HSE06 predicts that O vacancy with added S near the amorphous Al₂O₃/amorphous InGa₃Zn₂O₈ interface (a-Al₂O₃ side of interface 1, d = 0.7 Å) (remark: one site in one model; a lower state of another sort isn't counted; a lower structure may be missing; the passivant doesn't stay bonded at the defect; includes a wider rearrangement of the stack; an unsure charge correction; not checked against measurements) has an energy of the passivation reaction exchanging atoms with orthorhombic S₈ (negative if exothermic), Fermi energy at mid-gap of amorphous InGa₃Zn₂O₈ of -1.18 eV and a passivation reaction energy (negative if exothermic) from H₂S, releasing H₂, Fermi level at mid-gap of amorphous InGa₃Zn₂O₈ of -0.76 eV.
HISS predicts that a Si dangling bond (backed by two Si and one Ge, a centre of the Pb family) with added S near the interface of SiO₂/Si₀.₇₅Ge₀.₂₅(001) strained to Si (0.9 Å deep in Si₀.₇₅Ge₀.₂₅, measured from interface 1) (remark: one site in one model; the site was built around H, so may be tight; a lower structure may be missing; not checked against measurements) has a passivation reaction energy (negative if exothermic) exchanging atoms with orthorhombic S8 (Fermi level at mid-gap of Si0.75Ge0.25) of -0.74 eV and a passivation reaction energy (negative if exothermic) from H2S, releasing H2 (Fermi level at mid-gap of Si0.75Ge0.25) of -0.25 eV.
r2SCAN gives an O vacancy with added S near the HfO₂/Si(001) interface (0.3 Å into amorphous HfO₂ from interface 1, the upper Si(001) face against HfO₂) (remark: one site in one model; the defect moves or rebonds away from this site; a nearby site is lower; not checked against measurements) a passivation reaction energy (negative if exothermic) exchanging atoms with orthorhombic S8 (Fermi level at mid-gap of Si) of -2.01 eV and a ΔE_pass for H₂S → H₂ passivation (exothermic < 0), E_F at midgap of Si of -1.73 eV.